Simulation summary

MACE-MPA-0 (machine-learned potential) predicts that CSiO4 in C2221 has a lowest zone-center optical phonon frequency (negative if imaginary) of 83.62 cm⁻¹.